At the PBEsol level, the V_Li× defect in LiAg3 (P63/mmc) (24 atoms per supercell) shows a density of states within about 0.4 eV of the Fermi level of 0.279 states/eV per atom.
According to revPBE+D3(BJ), the V_Te× defect in TeSe5 (P1) (in the tellurium-rich limit, using a cell of 30 atoms) (remark: doubtful: it includes the strain energy of another functional's geometry) has a defect formation energy of 1.72 eV.